DFT results

Calculations on Fr2NaAlF6 (R-3m) with r2SCAN meta-GGA yield an energy spacing of the two uppermost valence bands of 0.00 eV. With r²SCAN + SOC, we obtain for C9H20Br5N (I-4) a r2SCAN band gap with spin-orbit coupling of 2.75 eV. Calculations on C14H20FNOS (P21) with r²SCAN+rVV10 yield an effective electron mass in the b direction of 2.0 m_0. With r2SCAN meta-GGA, we obtain for Sc2MgTiO (P4/mmm) a main component Vzz of the EFG tensor at Sc of 1.45 ×10²¹ V/m², a Sc quadrupolar asymmetry parameter ηQ of 0.54, a magnitude of the Sc quadrupole coupling constant of 7.74 MHz, a highest nuclear quadrupole resonance frequency of scandium of 1.61 MHz, a main component Vzz of the EFG tensor at Mg of 0.14 ×10²¹ V/m² and a Mg quadrupolar asymmetry parameter ηQ of 0.00. Calculations on KV5S8 (Cm) with r2SCAN meta-GGA yield an elastic constant C46 of 11.6 GPa. Calculations on K2ZnZr2F12·6H2O (P21/c) with r2SCAN meta-GGA yield an a-axis hole effective mass of 5.8 m_0. With r2SCAN meta-GGA, we obtain for MoRh6Pt2 (C2/m) an average Mo Bader charge of 1.15 e, an average Rh Bader charge of -0.03 e and an average Pt Bader charge of -0.47 e. With HSE06 hybrid DFT, we obtain for AgBiMnCl6 (P-31c) a largest magnitude of the magnetisation integrated over one Mn-centred atomic sphere of 4.50 μB. With r2SCAN meta-GGA, we obtain for Y6Ni2S (P21/c) a saturation magnetisation μ_0M_s of 0.067 T and a spin polarisation P(EF) of 11 %. With r²SCAN+U, we obtain for CeHfF7 (P21) an average Ce Bader charge of 2.42 e, an average Hf Bader charge of 2.94 e and an average F Bader charge of -0.77 e. Calculations on Ga5AlSn (P4/mmm) with r2SCAN meta-GGA yield an average Bader volume per Ga atom of 19.5 Å^3, an average Bader volume per Al atom of 13.6 Å^3 and an average Bader volume per Sn atom of 27.6 Å^3. Calculations on Ti2TeS2 (P21/m) with r2SCAN meta-GGA yield an electron occupation of the 3d subshell per titanium atom of 2.8, a titanium 3d band centre (filled states only, Fermi level at zero) of -2.73 eV, an electron occupation of the 5s subshell per tellurium atom of 1.8, a tellurium 5s band centre (filled states only, Fermi level at zero) of -11.34 eV, an electron occupation of the 5p subshell per tellurium atom of 4.4 and a tellurium 5p band centre (filled states only, Fermi level at zero) of -2.89 eV. With r2SCAN meta-GGA, we obtain for Zr3NbO (Pm-3m) (remark: metallic, and in good metals electrons carry most of the heat) a B/G ratio of 2.30, a longitudinal speed of sound of 5.80 km/s, a shear wave velocity of 3.04 km/s, a mean sound speed of 3.40 km/s, a θD of 386 K and an amorphous limit of the lattice thermal conductivity of 0.96 W/m·K. With r²SCAN+rVV10, we obtain for CsLiInBr3 (P21/m) a magnitude of the Li quadrupole coupling constant of 0.054 MHz, a highest nuclear quadrupole resonance frequency of lithium of 0.029 MHz, a main component Vzz of the EFG tensor at In of -6.03 ×10²¹ V/m², an In quadrupolar asymmetry parameter ηQ of 0.15, a magnitude of the In quadrupole coupling constant of 113 MHz and a highest nuclear quadrupole resonance frequency of indium of 18.7 MHz. Calculations on CsCr5S8 (C2/m) with r2SCAN meta-GGA yield a Neel temperature of 124 K, a mean-field ordering temperature of 295 K, a Curie–Weiss temperature of 93 K, an energy width of the spin-wave spectrum of 74 meV, a fastest spin-wave speed of 7.3 km/s and a lowest spin-wave speed c_min of 3.1 km/s. Calculations on Zn6Ga2Al (C2/m) with r2SCAN meta-GGA yield an average Bader volume per Zn atom of 15.9 Å^3, an average Bader volume per Ga atom of 20.1 Å^3 and an average Bader volume per Al atom of 12.0 Å^3.